Computed values

Calculations on a Ga atom (neighbours O at 1.82, 1.82 and 1.83 Å; nearest metal Zn at 2.75 Å; 2.15 Å from the defect) with the most spin in its sphere at an O vacancy (charge +1; the missing O was bonded to 1 In, 1 Ga and 1 Zn; nearest metals Zn at 1.7 Å, Ga at 2.1 Å, In at 2.5 Å, Ga at 3.2 Å and Ga at 3.5 Å) in amorphous InGaZnO4 (cooled at 270 K/ps) with HSE06 on r2SCAN geometries (remark: a learned potential made the glass; this form is never the stable one in HSE06) yield an integrated s spin density within the atom's PAW sphere of 0.059 electrons, a p component of the local spin magnetization in the PAW sphere of 0.091 electrons and an atomic d spin population ρ_d within the PAW radius of 0.016 electrons.